Simulation summary

Pb2TiHfO6 (space group I4mm, no. 107) / PBE / V/N: 13.7 A^3/atom
BaCaHf2O6 (space group P4/mmm) / PBEsol / V/N: 13.9 A^3/atom